Computed values

We ran optB88-vdW//rev-vdW-DF2 on adsorbed C₂H₅ on Ru(0001) (remark: the same calculation in rev-vdW-DF2 missed its lab check) and found that its formation energy ΔEf with respect to gaseous CH₄ and H₂ is 0.82 eV.
When BMe3 adsorbed on bare anatase TiO2(101) (associative (non-dissociative) adsorption at 0.86 nm⁻²) is calculated with RPBE-D3//r2SCAN+rVV10 (remark: not checked against measurements), the adsorption energy, negative when adsorption is favourable is -0.62 eV.
We ran r2SCAN+rVV10//rev-vdW-DF2 on the reaction AlH2* + CuI* → AlH2I* + Cu* on Cu(111) (remark: this method puts whole depositions too far uphill) and found that its energy change of the surface reaction, each species adsorbed on its own is 0.05 eV.
When CH₃NCH₂(ads) on TaSi₂(101̄2) with Si termination is calculated with rev-vdW-DF2, the ΔE_ZPE upon adsorption is 0.07 eV, the Bader net charge Q_ads is -1.32 e, the work function change upon adsorption at one adsorbate per 1.53 nm² is -0.41 eV and the top harmonic vibrational frequency of the adsorbed species is 3002 1/cm.
We ran r2SCAN with semicore states on an O atom (bonded to 2 In, 1 Ga and 1 Zn at 1.87 to 2.53 Å) in low-density amorphous InGaZnO₄ (5.53 g/cm³) (melt-quench model no. 4, without defects) (remark: such values missed their lab check; a learned potential made the glass) and found that its ¹⁷O quadrupolar coupling constant C_Q is 3.84 MHz.
We ran r²SCAN on the recoil ejection of Al from the surface of bare α-Al2O3(1-102) (Al sitting 0.41 Å below the top atom, 5-fold coordinated to substrate O, kicked straight out along the normal, lateral cell area 1.22 nm², 0 K) (remark: not checked against measurements) and found that its unrelaxed binding energy of Al (cost of removal as a neutral atom, all atoms fixed) is 15.87 eV.
We ran rev-vdW-DF2 on the band of the symmetric C-H stretch of CH3 bonded to C (6 modes per cell) at the reacting site after the step O-H* + Mo(NtBu)2(NMe2)2 → O-Mo(NtBu)2(NMe2)* + HNMe2 on alpha-cristobalite SiO₂ (101) surface carrying 4.9 × 10¹⁴ single silanols/cm² (cell covering 1.6 square nanometres) (remark: such values missed their lab check in r2SCAN+rVV10; the product may have lower forms) and found that its intensity-weighted centroid of the harmonic frequencies is 2941 1/cm.
We ran r2SCAN+rVV10//rev-vdW-DF2 on adsorbed SiHC(CH₃)(NCH₃)₂ on Co(0001) (remark: the same calculation in rev-vdW-DF2 missed its lab check; its magnetic state may differ from rev-vdW-DF2's; some starts fell apart, so it may be short-lived) and found that its formation energy with CH₄(g), NH₃(g), SiH₄(g) and H₂(g) as reference species is 4.42 eV.
We ran RPBE on rev-vdW-DF2 geometries on Mg single atom + V_S(top) + V_S(bottom), same column, in free-standing 1H-NbS₂ monolayer (remark: the same calculation in r2SCAN+rVV10 missed its lab check) and found that its binding energy at the most stable site, relative to the free atom (positive = bound) is 2.19 eV, its ETS (through-sheet penetration, free atom = 0) is -0.41 eV, its energy of the lowest-energy site referenced to the adatom on the pristine sheet is 0.24 eV and its energy of the penetration transition state referenced to the adatom on the pristine sheet is 2.02 eV.
We ran DD-r2SCAN on strontium at the hafnium position in monoclinic hafnia in P2₁/c, No. 14 (spin magnetic moments of 1 and 0 μB in charge states -1 and -2, respectively) (remark: one charge is never the lowest (negative U); the host also self-traps holes; from an extrapolated curve; such barriers missed their lab check, and real ones can be far lower) and found that its classical hole capture barrier at charge -2 from the configuration coordinate diagram is 0.01 eV and its Marcus hole-capture barrier, q = -2 is 0.00 eV.
When [Ru(C₂H₅O₇P₂)(H₂O)₄] dissolved in water (octahedral, doublet, ligand bound by 2 phosphoryl O, protonated at alcohol O and phosphoryl O; ligand, in any protonation state: 1-hydroxyethane-1,1-diphosphonate) is calculated with B3LYP-D4/C-PCM with 12 explicit outer waters, the average Ru–O bond distance for coordinated phosphoryl groups is 2.026 Å, the average Ru–OH₂ bond length is 2.075 Å, the number of hydrogen bonds donated to outer-sphere water molecules is 7 and the number of hydrogen bonds accepted from outer-sphere water molecules is 6.
When hexafluoroacetylacetone (enol) adsorbed on bare CoSi2(111), ending in a Si-Co-Si trilayer (associative (non-dissociative) adsorption at 0.91 nm⁻²) is calculated with r2SCAN+rVV10 (remark: not checked against measurements), the adsorption energy, negative when adsorption is favourable is -1.58 eV.
We ran r2SCAN+rVV10 on the reaction Si-O + H2O → Si-OH + H-O of one molecule with one Si-O bond in vitreous HfSiO₄ (at one 1.68 Å bond picked for a low product, with the attacked Si bonded to 4 O, and the leaving O to 2 Si at an angle of 130° to the bond, with the molecule beside it, before it reacts) (remark: a learned potential made the glass; other bonds change too) and found that its net Bader charge of the silicon atom under attack is 3.23 e, its Bader charge on the leaving O atom is -1.64 e, its QTAIM charge of the molecule's O atom is -1.31 e and its q_Bader(transferred H) is 0.68 e.
We ran transition-state theory on ωB97M-V//r2SCAN+rVV10 on the reaction C3H9OSi* + H2 → C3H10OSi + H* at a full inhibitor layer of (dimethylamino)trimethylsilane (bound by SiMe3(NMe2) + H* → SiC3H9* + C2H7N; 2.7 per nm²) on amorphous WO3 with 4.1 OH per nm² (a model of tungsten's native oxide) (1.46 nm² cell, gas at 10 Pa) (remark: r2SCAN+rVV10 missed its lab check on layers' densities and losses; one patch of a glass that a learned potential made; the loss may only thin the layer; with estimated vibrations) and found that its log10 of the net rate per site in s⁻¹ at 150 °C, ignoring competing reactions is -26.9, its log10 of the net rate per site in s⁻¹ at 250 °C, ignoring competing reactions is -21.4, its log10 of the net rate per site in s⁻¹ at 350 °C, ignoring competing reactions is -17.6 and its log10 of the net rate per site in s⁻¹ at 450 °C, ignoring competing reactions is -14.8.
We ran r2SCAN on r2SCAN+rVV10 geometries on a C atom (bonded to 3 H and O; one of 5 alike) of gaseous pentamethoxotantalum (Ta(OMe)5) (one molecule in free space) and found that its ground-state q_Bader(C) is 0.57 e, its Bader charge of C with the core hole (hole charge included) is -0.54 e and its range (max − min) of C 1s shifts over like atoms in the initial-state approximation is 0.13 eV.
When polar orthorhombic (Pca21) Hf0.5Zr0.5O2 with Al on 6.25% of the cation sites and compensating vacancies on 1.56% of the O sites ((001) film at -3% biaxial strain, one quasi-random Hf15Zr15Al2O63 cell, uniform polarization reversal through the tetragonal structure) is calculated with r2SCAN+rVV10 (remark: this method missed its lab check; real films switch at far lower fields), the intrinsic Ec from the steepest slope of the path (forward) is 11.7 MV/cm and the ideal coercive field from the steepest point of the switching energy profile, backward is 10.7 MV/cm.